{"formula": "rhombohedral Cd2Hg15Cs2", "sg": "R-3m", "xc": "r²SCAN, for the best-conducting or the mean polarisation", "remark": "above a zero of ε1 at 0.32 eV that is too damped to count", "energy of the lowest plasmon for the best-conducting or the mean polarisation [eV]": 6.30}
{"formula": "Sc4SbS2", "sg": "Cmcm", "xc": "r²SCAN, for the best-conducting or the mean polarisation", "remark": "above a zero of ε1 at 0.32 eV that is too damped to count", "energy of the lowest plasmon for the best-conducting or the mean polarisation [eV]": 17.24}
{"formula": "tetragonal Mo2Fe2LaSr3O12", "sg": "P-4", "case": "wavelength: 633, thickness: 10", "xc": "r²SCAN, for the best-conducting or the mean polarisation", "energy of the lowest plasmon for the best-conducting or the mean polarisation [eV]": 1.39}
{"formula": "cubic GaMgLi2", "sg": "P-43m", "xc": "r²SCAN, for the best-conducting or the mean polarisation", "energy of the lowest plasmon for the best-conducting or the mean polarisation [eV]": 1.78}
{"formula": "monoclinic Sc4Ca2SiS5", "sg": "P2/m", "xc": "r²SCAN, for the best-conducting or the mean polarisation", "remark": "above a zero of ε1 at 1.37 eV that is too damped to count", "energy of the lowest plasmon for the best-conducting or the mean polarisation [eV]": 17.73}
{"formula": "tetragonal Cu2CaNaO4", "sg": "I4/mmm", "xc": "r²SCAN, for the best-conducting or the mean polarisation", "remark": "above a zero of ε1 at 1.89 eV that is too damped to count", "energy of the lowest plasmon for the best-conducting or the mean polarisation [eV]": 2.98}
{"formula": "hexagonal Pd6SiSb2", "sg": "P-62m", "xc": "r²SCAN, for the best-conducting or the mean polarisation", "remark": "above a zero of ε1 at 0.70 eV that is too damped to count", "energy of the lowest plasmon for the best-conducting or the mean polarisation [eV]": 17.91}
{"formula": "cubic SnPd2Li", "sg": "Fm-3m", "xc": "r²SCAN, for the best-conducting or the mean polarisation", "remark": "above a zero of ε1 at 2.94 eV that is too damped to count", "energy of the lowest plasmon for the best-conducting or the mean polarisation [eV]": 12.49}
{"formula": "Bi2Te3-type indium(III) telluride", "xc": "r²SCAN, for the best-conducting or the mean polarisation", "remark": "above a zero of ε1 at 0.56 eV that is too damped to count", "energy of the lowest plasmon for the best-conducting or the mean polarisation [eV]": 14.79}
{"formula": "cubic PuK7B48", "sg": "Pm-3m", "case": "wavelength: 555, thickness: 200", "xc": "r²SCAN, for the best-conducting or the mean polarisation", "energy of the lowest plasmon for the best-conducting or the mean polarisation [eV]": 1.91}
{"formula": "Ba4PbBi3O12", "sg": "R-3", "xc": "r²SCAN+rVV10, for the best-conducting or the mean polarisation", "energy of the lowest plasmon for the best-conducting or the mean polarisation [eV]": 1.70}
{"formula": "rhombohedral Y14N9S5", "sg": "R-3m", "xc": "r²SCAN, for the best-conducting or the mean polarisation", "energy of the lowest plasmon for the best-conducting or the mean polarisation [eV]": 1.90}